Calculated properties

DFT-r2SCAN predicts that CuHfNi4 (space group F-43m) has a mean E_vac for a set of vacancies of 1.99 eV.
DFT-r2SCAN predicts that Ta2ReFeAl2 (space group Cmcm) has a mean E_vac for a set of vacancies of 2.49 eV.
DFT-r2SCAN gives MnGaAl2 (space group I4/mmm) a mean E_vac for a set of vacancies of 0.41 eV.
DFT-r2SCAN gives Al2CaLi4 (space group I4/mmm) a mean E_vac for a set of vacancies of 0.57 eV.